DFT results

We ran r²SCAN on IrCoNi₂Al₄(100) surface (space group I4mm, tetragonal) (4.0 Å film) and found that its theoretical E_gap is 0.00 eV.
We ran PET-OMAD-S (machine-learned potential) on neutral V_Sn (4-fold site) in Sr₂Ir₄ZnSn₃ (space group P-4m2, tetragonal) (30-atom cell, from the pure elements) and found that its E_f is 2.27 eV.
We ran r²SCAN on Pt₄NiAg (space group P4/mmm, tetragonal) and found that its net magnetization is 0.31 μB/atom.
When a two-dimensional crystal of ZrSnS₂Te₂ (space group Pm, monoclinic) (2 layers) is calculated with rVV10, the electronic DOS in a window of about ±0.2 eV centered on the Fermi energy is 0.292 states/eV per atom.
When Mn_V in paramontroseite VO₂ (space group Pnma, orthorhombic) (1 in 8) is calculated with r²SCAN, the electronic DOS in a window of about ±0.4 eV centered on the Fermi energy is 0.357 states/eV per atom, the electron spin polarization in an energy window around EF is 99.48 %, the total spin magnetic moment of the cell is 10 Bohr magnetons and the largest local magnetic moment (spin contribution) is 3.131 Bohr magnetons.
When Ta substituting for Hf in AlB2-type HfB2 (space group P6/mmm) (1 in 8) is calculated with SevenNet-l3i5 (machine-learned potential), the substitution energy E_sub is 0.80 eV.
When a neutral Cr interstitial in RbScCr2O8 (space group C2/m) (36-atom cell, from the pure elements) is calculated with PBEsol, the E_f is 0.95 eV.
We ran HSE06 on a (001)-oriented film of ScAs (about 14 Å thick, with Ti for the outermost Sc) and found that its WF is 3.95 eV.